SevenNet-l3i5 (machine-learned potential) run on Pd2Ni2GeSi3 in Pm, -1% biaxial strain in the (001) plane finished: E_strained − E_unstrained = 1.188 meV atom⁻¹, mean in-plane normal stress in the tension-positive convention = -1.348 GPa
GFN1-xTB (tight binding) run on wurtzite indium(III) arsenide in P63mc, -1.5% isotropic strain within the (0001) plane finished: E_strained − E_unstrained = 3.392 meV atom⁻¹, mean in-plane normal stress in the tension-positive convention = -1.297 GPa
CHGNet 0.3.0+D3(BJ) (machine-learned potential) run on orthorhombic SiSe2 in Ibam, -1.5% biaxial strain in the (001) plane finished: E_strained − E_unstrained = 0.942 meV atom⁻¹, mean in-plane normal stress in the tension-positive convention = -0.419 GPa
MACE-MPA-0 (machine-learned potential) run on Zr3Ti4N7 in R3m, +1.5% uniaxial strain parallel to [0001] finished: E_strained − E_unstrained = 2.346 meV atom⁻¹, uniaxial stress (+ tensile, − compressive) = 4.683 GPa
DFT-LDA run on MgZnO2 in R-3m, -1.6% isotropic strain within the (0001) plane finished: E_strained − E_unstrained = 5.798 meV atom⁻¹, mean in-plane normal stress in the tension-positive convention = -6.342 GPa
r2SCAN meta-GGA run on SnGeSi2O8 in C2, +3% biaxial strain in the (001) plane finished: E_strained − E_unstrained = 3.257 meV atom⁻¹, mean in-plane normal stress in the tension-positive convention = 1.117 GPa
DFT (PBEsol) run on AuInSn2 in P4mm, +1.5% biaxial strain in the (001) plane (remark: doubtful) finished: E_strained − E_unstrained = 0.968 meV atom⁻¹
MEAM (force field) run on Fe2CoNi in P4/mmm, -0.5% isotropic strain within the (100) plane finished: E_strained − E_unstrained = 0.118 meV atom⁻¹, mean in-plane normal stress in the tension-positive convention = -0.320 GPa
PET-OMAD-S (machine-learned potential) run on LuGaO3 in P63/mmc, +1% isotropic strain within the (0001) plane finished: E_strained − E_unstrained = 1.867 meV atom⁻¹, mean in-plane normal stress in the tension-positive convention = 2.243 GPa
SevenNet-0 (machine-learned potential) run on monoclinic cobalt diantimonide in P21/c, -2.4% uniaxial strain parallel to [100] finished: E_strained − E_unstrained = 2.745 meV atom⁻¹, uniaxial stress (+ tensile, − compressive) = -1.779 GPa
MACE-MPA-0 (machine-learned potential) run on hcp gold in P63/mmc, sheared by +1.8% between the [1-100] and [0001] axes finished: E_strained − E_unstrained = 0.368 meV atom⁻¹, tangential stress = 0.363 GPa
PET-MAD-S 1.6 (machine-learned potential) run on CsAgF3 perovskite, +1.5% uniaxial strain parallel to [110] finished: E_strained − E_unstrained = 0.307 meV atom⁻¹, uniaxial stress (+ tensile, − compressive) = 0.324 GPa